We ran PBE on the (0 1 0) surface plane of Cd2ZnSTe2 in Cm (4.4 Å thick film) and found that its calculated minimum direct band gap is 2.137 eV. When Mo4S3Te4Se in Pm is calculated with rev-vdW-DF2, the atomic volume is 22 A^3/atom. When a slab model of the (001) surface of hafnium palladium silicide HfPdSi (≈11 Å thick, Si → Ni substitution at the outermost Si sites) is calculated with PBEsol, the average nearest-neighbour interatomic distance is 2.498 angstrom, the height difference Δz between the highest and lowest atoms is 9.829 angstrom and the nearest-neighbor distance between a substituted site and the rest of the film is 2.532 angstrom. When the scandium indium aluminum nitride ScIn2Al3N6 in P3m1 is calculated with PBE, the ρ is 4.666 g cm⁻³, the average nearest-neighbour interatomic distance is 1.987 angstrom, the a-axis lattice constant is 3.340 angstrom, the length of lattice vector c is 16.19 angstrom, the mean interatomic distance between indium and its 4 nearest neighbouring atoms is 2.135 angstrom and the mean interatomic distance between scandium and its 4 nearest neighbouring atoms is 2.065 angstrom. We ran PBEsol on the (11-20) surface plane of rhombohedral MoB2 (9.1 Å thick film) and found that its work function Φ is 4.8 eV. When substitutional zinc on the aluminum site (6-fold site) in Co-Ga-Al compound Co2GaAl2 in P3m1 (site fraction 1/12) is calculated with PBEsol, the a-axis lattice constant is 3.981 angstrom, the length of lattice vector c is 4.823 angstrom, the ⟨d⟩ from the doped site to its 6 NNs is 2.401 angstrom and the ΔV_atom/V_atom is -0.022 %. We ran PW91 on the copper silver bromide CuAg3Br4 in P-43m and found that its conduction-band effective mass is 0.17 m_e. When Janus PtSSe in P3m1 is calculated with PBE+D3(BJ), the atomic volume is 18 A^3/atom.